Simulation summary

According to DFT (LDA), the (010) surface of SnSiO4 [Cmmm] (9.8 Å film) (remark: doubtful: it includes the strain energy of another functional's geometry) has a γ_surf of 1.63 J/m2. According to HSE06@PBE, the V_O^0 defect in α-cristobalite SiO2 [P4_12_12] (24-site supercell) has a calculated largest E_g near the Fermi energy of 6.960 eV and a calculated E_LUMO − E_HOMO of 6.960 eV. Measurements on undoped SiO2 (amorphous, fused silica) find a band gap of 9.0 eV (298 K).